Calculated properties

exchange reaction Hf(CH<sub>3</sub>)<sub>2</sub>F<sub>2</sub>(g) + Al(CH<sub>3</sub>)<sub>3</sub>(g) → Hf(CH<sub>3</sub>)<sub>3</sub>F(g) + Al(CH<sub>3</sub>)<sub>2</sub>F(g)
functional: ωB97X-D3(BJ)
d(Hf-F) for the reacting bond of reactant 1: 1.91 angstrom
MBO(Hf–F) for the reacting bond in the first reactant: 0.98
q(Hf) (Hirshfeld, reactant 1): 0.90 e
d(Al–C) of the reacting bond in the second reactant: 1.96 angstrom
MBO of the reacting Al–C bond in reactant 2: 1.05
q<sub>Hirshfeld</sub>(Al) in reactant 2: 0.59 e

saddle point for the gas-phase HfF<sub>4</sub> + SiHCl<sub>3</sub> → Hf(SiCl<sub>3</sub>)F<sub>3</sub> + HF silylation reaction, reaction path with 2S+1 = 1
functional: ωB97X-D3(BJ)
distance between the Hf and F atoms of the bond being broken: 2.23 angstrom
Mayer bond order of the scissile hafnium–fluorine bond: 0.37
distance between the H and Si atoms of the bond being broken: 1.98 angstrom
Mayer bond order of the scissile hydrogen–silicon bond: 0.29
length of the forming Hf–Si bond: 2.89 angstrom
MBO(Hf···Si) for the bond being formed: 0.37